Simulation summary

A vacant nitrogen site complexed with an oxygen-for-nitrogen substitution in β-Si3N4 in P63/m (N sites: CN = 3 to Si, d_avg = 1.73 Å, and CN = 3 to Si, d_avg = 1.74 Å, M = 1 μB (q = -1), 0 μB (q = -2)) was studied in HSE06 hybrid DFT (remark: such values missed their lab check), where its free-to-bound emission linewidth at 0 K (electron capture in charge state -1) equals 0.47 eV and its emission FWHM at 0 K for hole capture in charge state -2 equals 0.56 eV. An interstitial hydrogen atom complexed with a barium-for-hafnium substitution in baddeleyite-type HfO2 (total spin moment of 1 μB in the -2 charge state and 0 μB in the -3 charge state) was studied in DD-r2SCAN (remark: one charge is never the lowest (negative U); the host also self-traps holes; such values missed their lab check), where its emission FWHM at 0 K for hole capture in charge state -3 equals 0.50 eV.